Simulation summary

Formula  Symmetry  System  Functional  Remark  Result  expt.
WO2F2  Pmc2_1, No. 26  under biaxial strain of -1% in the (100) plane  rev-vdW-DF2  doubtful  hole mass (harmonic mean over directions) 1.710 m_e  -
ScInN2  P4/mmm, No. 123  -  PBEsol  doubtful  hole mass (harmonic mean over directions) 0.523 m_e  -
Sr2HfZrO6  P4/mmm, No. 123  5 GPa  r2SCAN  doubtful  hole mass (harmonic mean over directions) 1.247 m_e  -
Li6SbBi  R-3m, No. 166  -  PBE  -  hole mass (harmonic mean over directions) 0.218 m_e; shear modulus (Hill average) 24.34 GPa; Young's modulus (Hill average) 57.64 GPa; elastic constant C11 78.72 GPa; elastic constant C12 12.24 GPa  -
Pb6SeS2Te3  P31m, No. 157  -  LDA  -  hole mass (harmonic mean over directions) 0.369 m_e  -
KLaHfTiO6  F-43m  at 6 GPa  r2SCAN+rVV10  doubtful  hole mass (harmonic mean over directions) 1.257 m_e  -
Li2BiNbO6  R-3, No. 148  -  r2SCAN  -  hole mass (harmonic mean over directions) 2.114 m_e  -
GeSiO4  Cc, No. 9  under biaxial strain of -1% in the (100) plane  r2SCAN  doubtful  hole mass (harmonic mean over directions) 7.101 m_e  -
Mg2ZrSiO6  R3  -  PBE  doubtful  hole mass (harmonic mean over directions) 2.586 m_e  -
InGa3Tl2P6  P-4m2, No. 115  -  PBE  -  hole mass (harmonic mean over directions) 0.083 m_e  -
WSSe  -  sheet, strained +0.8% along both in-plane axes  PW91  doubtful  hole mass (harmonic mean over directions) 2.849 m_e  -
Rb2CdF2Cl2  P4/mmm, No. 123  -  LDA  -  hole mass (harmonic mean over directions) 1.008 m_e  -
YNbO4  P2_1, No. 4  under biaxial strain of -3% in the (001) plane  rev-vdW-DF2  -  hole mass (harmonic mean over directions) 1.720 m_e  -
InAlN2  R3m, No. 160  using the InGaN2 cell parameters  r2SCAN  -  hole mass (harmonic mean over directions) 0.380 m_e  -
Ge2Sc2Se2Te3  Cm, No. 8  -  PBEsol  -  hole mass (harmonic mean over directions) 0.223 m_e  -
MgCdZn2O4  P3m1, No. 156  +2.25% [11-20] uniaxial strain  TPSS  -  hole mass (harmonic mean over directions) 0.529 m_e  -
SrAl2ZrO6  P4/mmm, No. 123  4 GPa  PBE  -  hole mass (harmonic mean over directions) 0.788 m_e  -
GaB2AsSb2  Imm2, No. 44  -  r2SCAN  -  hole mass (harmonic mean over directions) 0.162 m_e  -
GaBP2  P3m1, No. 156  -  r2SCAN+D3(BJ)  -  hole mass (harmonic mean over directions) 0.323 m_e  -
CsKSnCl6  F-43m  -  WC  doubtful  hole mass (harmonic mean over directions) 1.905 m_e  -
Li2TaNbO6  C2, No. 5  +1% [001] uniaxial strain  rSCAN  doubtful  hole mass (harmonic mean over directions) 1.508 m_e  -
GaBPAs  R3m, No. 160  -  PBEsol  -  hole mass (harmonic mean over directions) 0.218 m_e; shear modulus (Hill average) 73.54 GPa; Young's modulus (Hill average) 177.3 GPa; elastic constant C11 199.3 GPa; elastic constant C12 47.36 GPa  -
HfTiZr2S8  I-42m, No. 121  -  PBE  -  hole mass (harmonic mean over directions) 0.565 m_e  -
tetragonal PbTiO3  P4mm, No. 99  under biaxial strain of +1% in the (110) plane  PBEsol  -  hole mass (harmonic mean over directions) 0.494 m_e; energy relative to the unstrained cell 1.422 meV/atom; mean in-plane stress, positive in tension 1.845 GPa  -
MgZr2O5  Cmcm, No. 63  -  LDA+U  doubtful  hole mass (harmonic mean over directions) 1.326 m_e  -
NaBaZrBiO6  F-43m, No. 216  under biaxial strain of +0.5% in the (001) plane  PBEsol  doubtful  hole mass (harmonic mean over directions) 1.452 m_e  -
Sr2SnZrO6  Amm2, No. 38  2 GPa  PBE  doubtful  hole mass (harmonic mean over directions) 1.354 m_e  -
LaAgTa2O7  I-4m2, No. 119  -  PBE  -  hole mass (harmonic mean over directions) 2.010 m_e  -
InGa4AlN6  Cm  -2% biaxial strain in the (010) plane  PBEsol  -  hole mass (harmonic mean over directions) 0.578 m_e; energy relative to the unstrained cell 10.81 meV/atom; mean in-plane stress, positive in tension -7.206 GPa  -
β-Si3N4  -  -0.8% [0001] uniaxial strain  PBE  -  hole mass (harmonic mean over directions) 1.070 m_e; energy relative to the unstrained cell 1.081 meV/atom; uniaxial stress, positive in tension -3.964 GPa  -
8H-SiC  P6_3mc, No. 186  under biaxial strain of +0.8% in the (10-10) plane  GFN1-xTB (tight binding)  -  hole mass (harmonic mean over directions) 0.949 m_e  unstrained SiC (6H, P63mc): hole mass 1 m_e (single overall value)
Ti2SnSiO8  Pmmm, No. 47  -  vdW-DF-C09  -  hole mass (harmonic mean over directions) 1.873 m_e  -